Simulation summary

## gallium nitride (GaN), vacancy–O complex (V_Ga–O_N), charge +1, spin 3/2, about Cs symmetry, nucleus: Ga with 4 N at 1.93 to 1.94 Å, 1.93 Å from the atom with the most spin, mean of 2 alike, the lower in isotropic coupling's size of 2 such
HSE06 results
remark: a state with opposed spins is lower; the ground state is unsure
nuclear quadrupole coupling constant (NQCC) of gallium-69: 10.3 MHz
asymmetry parameter η: 0.34
Voronoi spin population of the atom: -0.004 electrons
s contribution to the site's PAW-sphere spin magnetisation: -0.006 electrons
atomic p spin population ρ_p (PAW sphere): -0.011 electrons
atomic d spin population ρ_d (PAW sphere): 0.010 electrons